At the HSE level, a vacancy–nitrogen defect pair (V_Al–N_O) in α-aluminum oxide (No. 167) (charge -3, spin 1/2, about C1 symmetry, nucleus: Al with 1 N at 1.83 Å and 5 O at 1.86 to 1.99 Å, 1.83 Å from the atom with the most spin) shows an e²qQ/h of ²⁷Al of -11.2 MHz, an asymmetry parameter of the electric-field-gradient (EFG) tensor of 0.15, a ∫(ρ↑ − ρ↓) dV over the atom's Voronoi cell of 0.003 electrons, an atomic s spin population ρ_s (PAW sphere) of -0.004 electrons, a p contribution to the site's PAW-sphere spin magnetisation of -0.003 electrons and a N_d↑ − N_d↓ in the atom's PAW sphere of 0.004 electrons.